Simulation summary

B3LYP-D4/C-PCM predicts that the third transition state in the aqueous cleavage of the Si-C bond of Si(OH)3-CH3 (a cluster model of a low-k organosilicate) by acid hydrolysis with H3O⁺ (2 further explicit waters, etchant at 1 mol/L, dissociative path; at this point: Si-O forms and 2 H transfers) has a Si-C distance (bond to the leaving group) of 3.081 Å, a magnitude of the imaginary frequency of 90 cm-1, a Si-O distance (forming bond) of 3.190 Å and an angle between the forming bond and the bond to the leaving group of 147 degrees. B3LYP-D4/C-PCM predicts that the first intermediate in the aqueous cleavage of the Si-C bond of SiF3-CH2SiH3 (a cluster model of SiC or SiCO) by NH2O⁻ (3 further explicit waters, etchant at 1 mol/L, associative path; at this point: adduct) has a Si-C distance (bond to the leaving group) of 1.868 Å, a Si-O distance (new bond) of 1.696 Å and an angle between the new bond and the bond to the leaving group of 123 degrees. ωB97X-D3(BJ) predicts that the gas-phase protonolysis TS for Si(CH$_{3}$)$_{4}$ + HI → SiI(CH$_{3}$)$_{3}$ + CH$_{4}$ (singlet path) has a Si-C distance (breaking bond) of 2.20 Å, a Si-C Mayer bond order (breaking bond) of 0.52, a H-I distance (breaking bond) of 2.25 Å, a H-I Mayer bond order (breaking bond) of 0.36, a Si-I distance (forming bond) of 3.36 Å and a Si-I Mayer bond order (forming bond) of 0.17.